SrHf2F11 (space group Ibam) | DFT-r2SCAN | states at the Fermi level: 0.77 per eV per atom
monoclinic BaSr₄Pt (space group C2/c) | DFT-r2SCAN | hydrostatic bulk modulus: 12.4 GPa
triclinic Al₁₇O₂₁N₃ (space group P1) | r2SCAN shifted to the HSE06 gap | refractive index at 589 nm (at 30° from c): 1.75 | refractive index at 589 nm (at 52° from b): 1.76 | refractive index at 589 nm (at 39° from a): 1.76
Gd6Ni2Sn (space group Immm) | DFT-r2SCAN | volume: 26.1 Å³ per atom
orthorhombic Cu₂Au₈Al₃ (space group Cmmm) | DFT-r2SCAN | interband ε2 (3 eV): 5.9 | interband ε2 (5 eV): 4.2
tetragonal Ba₂MgRh₄Sb₃ (space group P4̄m2) | DFT-r2SCAN | mean Bader basin volume (Ba): 24.9 Å³ | mean Bader basin volume (Mg): 7.0 Å³ | mean Bader basin volume (Rh): 24.2 Å³ | mean Bader basin volume (Sb): 24.7 Å³
monoclinic YSe₃O₉ (space group Cc) | DFT-r2SCAN | volume: 17.9 Å³ per atom
KAgPdF6 (space group P312) | DFT-HSE06 | theoretical least direct gap: 2.89 eV | theoretical band gap with spin-orbit coupling: 2.74 eV